Relaxed structures from a DFT study of CCCH2CH2CHO adsorbed on Ir(100)

They can include metastable forms and reference structures, such as a clean host or a free molecule. Learned potentials proposed many of the starting structures, and made any amorphous part.

A slab (C5H5Ir80O), relaxed in rev-vdW-DF2 with the first 48 atoms held:
91
Lattice="10.9144 0 0 0 10.9144 0 0 0 25" pbc="T T F"
Ir 0 0 6
Ir 2.729 0 6
Ir 5.457 0 6
Ir 8.186 0 6
Ir 0 2.729 6
Ir 2.729 2.729 6
Ir 5.457 2.729 6
Ir 8.186 2.729 6
Ir 0 5.457 6
Ir 2.729 5.457 6
Ir 5.457 5.457 6
Ir 8.186 5.457 6
Ir 0 8.186 6
Ir 2.729 8.186 6
Ir 5.457 8.186 6
Ir 8.186 8.186 6
Ir 1.364 1.364 7.929
Ir 4.093 1.364 7.929
Ir 6.822 1.364 7.929
Ir 9.55 1.364 7.929
Ir 1.364 4.093 7.929
Ir 4.093 4.093 7.929
Ir 6.822 4.093 7.929
Ir 9.55 4.093 7.929
Ir 1.364 6.822 7.929
Ir 4.093 6.822 7.929
Ir 6.822 6.822 7.929
Ir 9.55 6.822 7.929
Ir 1.364 9.55 7.929
Ir 4.093 9.55 7.929
Ir 6.822 9.55 7.929
Ir 9.55 9.55 7.929
Ir 0 0 9.859
Ir 2.729 0 9.859
Ir 5.457 0 9.859
Ir 8.186 0 9.859
Ir 0 2.729 9.859
Ir 2.729 2.729 9.859
Ir 5.457 2.729 9.859
Ir 8.186 2.729 9.859
Ir 0 5.457 9.859
Ir 2.729 5.457 9.859
Ir 5.457 5.457 9.859
Ir 8.186 5.457 9.859
Ir 0 8.186 9.859
Ir 2.729 8.186 9.859
Ir 5.457 8.186 9.859
Ir 8.186 8.186 9.859
Ir 1.345 1.347 11.836
Ir 4.086 1.365 11.806
Ir 6.829 1.365 11.818
Ir 9.554 1.375 11.812
Ir 1.367 4.091 11.809
Ir 4.084 4.082 11.798
Ir 6.817 4.089 11.801
Ir 9.555 4.093 11.798
Ir 1.375 6.82 11.814
Ir 4.106 6.813 11.826
Ir 6.826 6.835 11.803
Ir 9.535 6.826 11.834
Ir 1.366 9.547 11.821
Ir 4.096 9.546 11.812
Ir 6.83 9.56 11.819
Ir 9.56 9.551 11.814
Ir 5.437 0.009 13.629
Ir 2.726 2.728 13.635
Ir 5.445 2.724 13.632
Ir 10.911 2.741 13.634
Ir 8.19 2.755 13.625
Ir 2.727 5.446 13.635
Ir 10.912 5.446 13.631
Ir 0.043 8.155 13.617
Ir 2.753 8.184 13.636
Ir 2.742 10.912 13.639
Ir 8.124 0.056 13.654
Ir 5.43 5.422 13.72
Ir 8.19 5.468 13.733
Ir 5.482 8.217 13.73
Ir 0.049 10.897 13.72
Ir 8.298 8.286 13.893
C 6.764 6.35 14.82
O 9.444 10.646 15.247
C 6.835 7.682 15.273
C 8.985 9.353 15.632
H 9.831 8.776 16.051
H 7.17 10.312 16.257
C 7.821 9.499 16.62
C 7.032 8.194 16.677
H 7.592 7.42 17.234
H 6.064 8.323 17.187
H 8.199 9.792 17.614

A slab (C5H5Ir80O), relaxed in rev-vdW-DF2 with the first 48 atoms held:
91
Lattice="10.9144 0 0 0 10.9144 0 0 0 25" pbc="T T F"
Ir 0 0 6
Ir 2.729 0 6
Ir 5.457 0 6
Ir 8.186 0 6
Ir 0 2.729 6
Ir 2.729 2.729 6
Ir 5.457 2.729 6
Ir 8.186 2.729 6
Ir 0 5.457 6
Ir 2.729 5.457 6
Ir 5.457 5.457 6
Ir 8.186 5.457 6
Ir 0 8.186 6
Ir 2.729 8.186 6
Ir 5.457 8.186 6
Ir 8.186 8.186 6
Ir 1.364 1.364 7.929
Ir 4.093 1.364 7.929
Ir 6.822 1.364 7.929
Ir 9.55 1.364 7.929
Ir 1.364 4.093 7.929
Ir 4.093 4.093 7.929
Ir 6.822 4.093 7.929
Ir 9.55 4.093 7.929
Ir 1.364 6.822 7.929
Ir 4.093 6.822 7.929
Ir 6.822 6.822 7.929
Ir 9.55 6.822 7.929
Ir 1.364 9.55 7.929
Ir 4.093 9.55 7.929
Ir 6.822 9.55 7.929
Ir 9.55 9.55 7.929
Ir 0 0 9.859
Ir 2.729 0 9.859
Ir 5.457 0 9.859
Ir 8.186 0 9.859
Ir 0 2.729 9.859
Ir 2.729 2.729 9.859
Ir 5.457 2.729 9.859
Ir 8.186 2.729 9.859
Ir 0 5.457 9.859
Ir 2.729 5.457 9.859
Ir 5.457 5.457 9.859
Ir 8.186 5.457 9.859
Ir 0 8.186 9.859
Ir 2.729 8.186 9.859
Ir 5.457 8.186 9.859
Ir 8.186 8.186 9.859
Ir 1.35 1.352 11.812
Ir 4.095 1.368 11.818
Ir 6.821 1.364 11.802
Ir 9.545 1.359 11.812
Ir 1.36 4.096 11.815
Ir 4.093 4.096 11.791
Ir 6.83 4.095 11.811
Ir 9.558 4.076 11.828
Ir 1.363 6.821 11.81
Ir 4.105 6.823 11.816
Ir 6.826 6.828 11.804
Ir 9.543 6.822 11.802
Ir 1.367 9.54 11.822
Ir 6.813 9.548 11.809
Ir 4.078 9.565 11.843
Ir 9.562 9.563 11.827
Ir 5.478 0.004 13.641
Ir 8.167 2.722 13.636
Ir 8.188 5.47 13.635
Ir 10.9 5.482 13.63
Ir 2.724 8.161 13.639
Ir 5.467 8.184 13.64
Ir 8.183 8.184 13.635
Ir 10.908 8.173 13.634
Ir 8.167 10.912 13.633
Ir 5.446 2.73 13.732
Ir 10.847 2.771 13.702
Ir 2.695 5.459 13.708
Ir 5.476 5.475 13.734
Ir 2.78 10.891 13.686
Ir 10.853 10.882 13.695
Ir 2.689 2.68 13.76
C 4.528 4.122 14.844
O 1.355 0.522 15.227
C 3.173 4.12 15.241
C 1.492 1.918 15.299
H 0.331 2.391 15.4
C 2.093 2.38 16.637
C 2.465 3.869 16.551
H 1.55 4.483 16.573
H 2.997 1.766 16.789
H 3.093 4.169 17.404
H 1.403 2.18 17.475

A slab (C5H5Ir80O), relaxed in rev-vdW-DF2 with the first 48 atoms held:
91
Lattice="10.9144 0 0 0 10.9144 0 0 0 25" pbc="T T F"
Ir 0 0 6
Ir 2.729 0 6
Ir 5.457 0 6
Ir 8.186 0 6
Ir 0 2.729 6
Ir 2.729 2.729 6
Ir 5.457 2.729 6
Ir 8.186 2.729 6
Ir 0 5.457 6
Ir 2.729 5.457 6
Ir 5.457 5.457 6
Ir 8.186 5.457 6
Ir 0 8.186 6
Ir 2.729 8.186 6
Ir 5.457 8.186 6
Ir 8.186 8.186 6
Ir 1.364 1.364 7.929
Ir 4.093 1.364 7.929
Ir 6.822 1.364 7.929
Ir 9.55 1.364 7.929
Ir 1.364 4.093 7.929
Ir 4.093 4.093 7.929
Ir 6.822 4.093 7.929
Ir 9.55 4.093 7.929
Ir 1.364 6.822 7.929
Ir 4.093 6.822 7.929
Ir 6.822 6.822 7.929
Ir 9.55 6.822 7.929
Ir 1.364 9.55 7.929
Ir 4.093 9.55 7.929
Ir 6.822 9.55 7.929
Ir 9.55 9.55 7.929
Ir 0 0 9.859
Ir 2.729 0 9.859
Ir 5.457 0 9.859
Ir 8.186 0 9.859
Ir 0 2.729 9.859
Ir 2.729 2.729 9.859
Ir 5.457 2.729 9.859
Ir 8.186 2.729 9.859
Ir 0 5.457 9.859
Ir 2.729 5.457 9.859
Ir 5.457 5.457 9.859
Ir 8.186 5.457 9.859
Ir 0 8.186 9.859
Ir 2.729 8.186 9.859
Ir 5.457 8.186 9.859
Ir 8.186 8.186 9.859
Ir 1.368 1.363 11.802
Ir 4.084 1.364 11.834
Ir 6.804 1.364 11.81
Ir 9.551 1.365 11.78
Ir 1.37 4.106 11.801
Ir 4.101 4.08 11.841
Ir 6.799 4.079 11.848
Ir 9.557 4.101 11.813
Ir 1.358 6.822 11.813
Ir 4.092 6.822 11.81
Ir 6.825 6.819 11.818
Ir 9.553 6.822 11.823
Ir 1.369 9.538 11.803
Ir 6.809 9.549 11.828
Ir 9.561 9.541 11.814
Ir 4.092 9.553 11.829
Ir 2.686 2.74 13.632
Ir 0.005 5.458 13.639
Ir 2.724 5.463 13.638
Ir 5.451 5.487 13.645
Ir 8.186 5.457 13.638
Ir 0.007 8.185 13.641
Ir 2.726 8.186 13.637
Ir 5.452 8.18 13.644
Ir 8.185 8.181 13.636
Ir 2.708 10.905 13.634
Ir 5.468 0.012 13.709
Ir 0.007 2.738 13.723
Ir 5.438 2.744 13.722
Ir 8.183 2.727 13.686
Ir 0.007 10.91 13.72
Ir 8.175 10.898 13.665
C 9.893 1.379 14.793
C 8.562 1.303 15.239
O 5.438 2.201 15.63
C 5.514 0.829 15.707
H 4.53 0.404 16.012
H 6.862 10.237 16.474
C 7.913 1.236 16.587
C 6.635 0.385 16.651
H 7.684 2.264 16.913
H 8.647 0.824 17.3
H 6.242 0.466 17.681

A slab (C5H5Ir80O), relaxed in rev-vdW-DF2 with the first 48 atoms held:
91
Lattice="10.9144 0 0 0 10.9144 0 0 0 25" pbc="T T F"
Ir 0 0 6
Ir 2.729 0 6
Ir 5.457 0 6
Ir 8.186 0 6
Ir 0 2.729 6
Ir 2.729 2.729 6
Ir 5.457 2.729 6
Ir 8.186 2.729 6
Ir 0 5.457 6
Ir 2.729 5.457 6
Ir 5.457 5.457 6
Ir 8.186 5.457 6
Ir 0 8.186 6
Ir 2.729 8.186 6
Ir 5.457 8.186 6
Ir 8.186 8.186 6
Ir 1.364 1.364 7.929
Ir 4.093 1.364 7.929
Ir 6.822 1.364 7.929
Ir 9.55 1.364 7.929
Ir 1.364 4.093 7.929
Ir 4.093 4.093 7.929
Ir 6.822 4.093 7.929
Ir 9.55 4.093 7.929
Ir 1.364 6.822 7.929
Ir 4.093 6.822 7.929
Ir 6.822 6.822 7.929
Ir 9.55 6.822 7.929
Ir 1.364 9.55 7.929
Ir 4.093 9.55 7.929
Ir 6.822 9.55 7.929
Ir 9.55 9.55 7.929
Ir 0 0 9.859
Ir 2.729 0 9.859
Ir 5.457 0 9.859
Ir 8.186 0 9.859
Ir 0 2.729 9.859
Ir 2.729 2.729 9.859
Ir 5.457 2.729 9.859
Ir 8.186 2.729 9.859
Ir 0 5.457 9.859
Ir 2.729 5.457 9.859
Ir 5.457 5.457 9.859
Ir 8.186 5.457 9.859
Ir 0 8.186 9.859
Ir 2.729 8.186 9.859
Ir 5.457 8.186 9.859
Ir 8.186 8.186 9.859
Ir 1.355 1.361 11.809
Ir 4.1 1.368 11.802
Ir 6.818 1.367 11.812
Ir 9.547 1.36 11.828
Ir 1.372 4.094 11.819
Ir 4.104 4.102 11.793
Ir 6.818 4.09 11.805
Ir 9.544 4.096 11.81
Ir 4.082 6.817 11.806
Ir 6.821 6.812 11.794
Ir 9.57 6.828 11.842
Ir 4.094 9.548 11.796
Ir 9.549 9.545 11.829
Ir 1.361 9.55 11.841
Ir 6.815 9.553 11.797
Ir 1.349 6.834 11.855
Ir 5.462 2.736 13.631
Ir 8.171 2.737 13.634
Ir 10.909 5.418 13.647
Ir 2.744 5.454 13.637
Ir 5.458 5.46 13.63
Ir 8.177 5.455 13.634
Ir 2.767 8.188 13.638
Ir 5.456 8.183 13.624
Ir 8.131 8.172 13.62
Ir 5.452 10.908 13.629
Ir 8.149 10.912 13.632
Ir 10.874 2.738 13.716
Ir 2.76 2.753 13.719
Ir 10.907 8.168 13.719
Ir 2.749 10.901 13.734
Ir 10.855 10.885 13.849
C 1.863 1.378 14.819
C 0.527 1.492 15.263
O 10.77 8.603 15.658
C 10.464 9.924 15.761
H 9.353 10.072 15.807
C 0.036 1.248 16.659
H 9.883 1.509 16.731
H 1.323 10.415 16.88
C 0.249 10.661 16.895
H 0.593 1.865 17.382
H 10.749 10.334 17.864

A slab (C5H5Ir80O), relaxed in rev-vdW-DF2 with the first 48 atoms held:
91
Lattice="10.9144 0 0 0 10.9144 0 0 0 25" pbc="T T F"
Ir 0 0 6
Ir 2.729 0 6
Ir 5.457 0 6
Ir 8.186 0 6
Ir 0 2.729 6
Ir 2.729 2.729 6
Ir 5.457 2.729 6
Ir 8.186 2.729 6
Ir 0 5.457 6
Ir 2.729 5.457 6
Ir 5.457 5.457 6
Ir 8.186 5.457 6
Ir 0 8.186 6
Ir 2.729 8.186 6
Ir 5.457 8.186 6
Ir 8.186 8.186 6
Ir 1.364 1.364 7.929
Ir 4.093 1.364 7.929
Ir 6.822 1.364 7.929
Ir 9.55 1.364 7.929
Ir 1.364 4.093 7.929
Ir 4.093 4.093 7.929
Ir 6.822 4.093 7.929
Ir 9.55 4.093 7.929
Ir 1.364 6.822 7.929
Ir 4.093 6.822 7.929
Ir 6.822 6.822 7.929
Ir 9.55 6.822 7.929
Ir 1.364 9.55 7.929
Ir 4.093 9.55 7.929
Ir 6.822 9.55 7.929
Ir 9.55 9.55 7.929
Ir 0 0 9.859
Ir 2.729 0 9.859
Ir 5.457 0 9.859
Ir 8.186 0 9.859
Ir 0 2.729 9.859
Ir 2.729 2.729 9.859
Ir 5.457 2.729 9.859
Ir 8.186 2.729 9.859
Ir 0 5.457 9.859
Ir 2.729 5.457 9.859
Ir 5.457 5.457 9.859
Ir 8.186 5.457 9.859
Ir 0 8.186 9.859
Ir 2.729 8.186 9.859
Ir 5.457 8.186 9.859
Ir 8.186 8.186 9.859
Ir 1.371 1.36 11.806
Ir 4.088 1.363 11.812
Ir 6.817 1.368 11.824
Ir 9.544 1.367 11.8
Ir 1.366 4.092 11.8
Ir 4.09 4.091 11.803
Ir 6.827 4.1 11.827
Ir 9.554 4.094 11.836
Ir 1.354 6.827 11.806
Ir 4.092 6.827 11.801
Ir 6.837 6.817 11.838
Ir 1.372 9.543 11.799
Ir 6.815 9.549 11.81
Ir 9.558 9.55 11.817
Ir 4.088 9.553 11.806
Ir 9.535 6.811 11.854
Ir 2.734 2.734 13.632
Ir 5.439 2.735 13.632
Ir 0.034 5.453 13.638
Ir 2.718 5.459 13.628
Ir 5.408 5.468 13.63
Ir 0.01 8.187 13.639
Ir 2.727 8.182 13.631
Ir 5.446 8.192 13.634
Ir 8.178 8.229 13.645
Ir 2.732 10.907 13.634
Ir 5.439 10.908 13.633
Ir 8.139 -0.001 13.713
Ir 0.023 2.723 13.733
Ir 8.166 5.489 13.71
Ir 0.021 10.893 13.723
Ir 8.148 2.778 13.82
C 9.985 1.335 14.821
C 8.643 1.26 15.267
O 7.866 5.059 15.645
C 8.219 3.75 15.764
H 9.308 3.67 15.977
H 6.357 2.838 16.377
C 8.051 1.464 16.646
C 7.412 2.871 16.702
H 7.303 0.684 16.849
H 8.852 1.366 17.396
H 7.436 3.284 17.727
